DFT results

Within r2SCAN+rVV10, the Ru interstitial in orthorhombic GeAsSe (Pnna, #52) (remark: the spin is unsure; a lower state may be missing) is found to have an on-site magnetic moment of Ru in the -3 charge state, integrated over the PAW sphere of 0.07 Bohr magnetons.